tetragonal Na$_2$CdSnS$_4$ (space group I$\bar{4}$, No. 82) was studied in strained cells' stresses (r2SCAN+rVV10), where its P-wave modulus (AMSET input) equals 37 GPa.
orthorhombic Sr$_5$Sn$_2$P$_6$ (space group Pbam, No. 55) was studied in strained cells' stresses (r2SCAN+rVV10), where its P-wave modulus (AMSET input) equals 91 GPa.
Within strained cells' stresses (r2SCAN), wurtzite CdS (space group P6$_3$mc, No. 186) is found to have a P-wave modulus (AMSET input) of 83 GPa.
RbK2Ag3P2 (space group R-3m) was studied in strained cells' stresses (r2SCAN+rVV10), where its P-wave modulus (AMSET input) equals 51 GPa.
Within strained cells' stresses (r2SCAN+rVV10), orthorhombic ordered Mg$_{0.25}$Cd$_{0.75}$Te (space group Amm2, No. 38) is found to have a P-wave modulus (AMSET input) of 59 GPa.
Within strained cells' stresses (r2SCAN+rVV10), hexagonal La$_3$CuGeSe$_7$ (space group P6$_3$, No. 173) is found to have a P-wave modulus (AMSET input) of 99 GPa.
orthorhombic Cd$_2$ZnTe$_2$S (space group Cmc2$_1$, No. 36) was studied in strained cells' stresses (r2SCAN+rVV10), where its P-wave modulus (AMSET input) equals 76 GPa.
Within strained cells' stresses (r2SCAN), tetragonal ordered ZnGe$_{0.5}$Si$_{0.5}$As$_2$ (space group I$\bar{4}$, No. 82) is found to have a P-wave modulus (AMSET input) of 135 GPa.
GaAlN2 (space group P3m1) was studied in strained cells' stresses (r2SCAN), where its P-wave modulus (AMSET input) equals 368 GPa.
InSe3 (space group P1) was studied in strained cells' stresses (r2SCAN+rVV10), where its P-wave modulus (AMSET input) equals 33 GPa.
Within strained cells' stresses (r2SCAN+rVV10), rhombohedral ordered ZnSe$_{0.8}$S$_{0.2}$ (space group R3m, No. 160) is found to have a P-wave modulus (AMSET input) of 111 GPa.
wurtzstannite Cu$_2$CdGeS$_4$ was studied in strained cells' stresses (r2SCAN), where its P-wave modulus (AMSET input) equals 112 GPa.
Within strained cells' stresses (r2SCAN+rVV10), tetragonal Ga$_4$GeSb$_2$Se (space group I$\bar{4}$2m, No. 121) is found to have a P-wave modulus (AMSET input) of 107 GPa.
rhombohedral Bi$_3$InSe$_6$ (space group R3m, No. 160) was studied in strained cells' stresses (r2SCAN+rVV10), where its P-wave modulus (AMSET input) equals 55 GPa.
orthorhombic RuSi$_2$ (space group Cmce, No. 64) was studied in strained cells' stresses (r2SCAN), where its P-wave modulus (AMSET input) equals 365 GPa.
orthorhombic ordered Mg$_{0.75}$Cd$_{0.25}$S (space group Pmn2$_1$, No. 31) (temperature: 900, bands: hse06, carriers: holes, doping: 19) was studied in strained cells' stresses (r2SCAN), where its P-wave modulus (AMSET input) equals 87 GPa.
Sr5As2P6 (space group C2/m) (temperature: 600, bands: hse06, carriers: holes, doping: 19) was studied in strained cells' stresses (r2SCAN+rVV10), where its P-wave modulus (AMSET input) equals 95 GPa.
Au4SnO4 (space group P42/n) was studied in strained cells' stresses (r2SCAN), where its P-wave modulus (AMSET input) equals 79 GPa.
Within strained cells' stresses (r2SCAN+rVV10), Ag2MgSiTe4 (space group I-42m) is found to have a P-wave modulus (AMSET input) of 64 GPa.
defect chalcopyrite CdIn$_2$Te$_4$ was studied in strained cells' stresses (r2SCAN+rVV10), where its P-wave modulus (AMSET input) equals 48 GPa.
Te-I was studied in strained cells' stresses (r2SCAN+rVV10), where its P-wave modulus (AMSET input) equals 46 GPa.
Within strained cells' stresses (r2SCAN), B3 ZnO is found to have a P-wave modulus (AMSET input) of 205 GPa.
delafossite CuGaO$_2$ was studied in strained cells' stresses (r2SCAN+rVV10), where its P-wave modulus (AMSET input) equals 268 GPa.
Within strained cells' stresses (r2SCAN), triclinic ordered CuIn$_{0.5}$Al$_{0.5}$SeS (space group P1, No. 1) is found to have a P-wave modulus (AMSET input) of 112 GPa.
Within strained cells' stresses (r2SCAN+rVV10), monoclinic KTiPSe$_5$ (space group C2/m, No. 12) is found to have a P-wave modulus (AMSET input) of 30 GPa.
Hg2Cd2ZnTe5 (space group C2) (temperature: 900, bands: hse06, carriers: holes, doping: 19) was studied in strained cells' stresses (r2SCAN+rVV10), where its P-wave modulus (AMSET input) equals 65 GPa.
LiCuIn2Te4 (space group I-4) was studied in strained cells' stresses (r2SCAN), where its P-wave modulus (AMSET input) equals 58 GPa.
Within strained cells' stresses (r2SCAN+rVV10), monoclinic Cu$_2$CdGeTeS$_3$ (space group Cm, No. 8) (temperature: 600, carriers: holes, doping: 19) is found to have a P-wave modulus (AMSET input) of 107 GPa.
Hg2BeTe3 (space group Cmc21) was studied in strained cells' stresses (r2SCAN), where its P-wave modulus (AMSET input) equals 72 GPa.
chalcopyrite LiInTe$_2$ was studied in strained cells' stresses (r2SCAN+rVV10), where its P-wave modulus (AMSET input) equals 43 GPa.
Within strained cells' stresses (r2SCAN), triclinic Ba$_9$Nb$_2$O(CN$_2$)N$_8$ (space group P$\bar{1}$, No. 2) is found to have a P-wave modulus (AMSET input) of 95 GPa.
cubic antiperovskite Sr$_3$SbN was studied in strained cells' stresses (r2SCAN+rVV10), where its P-wave modulus (AMSET input) equals 109 GPa.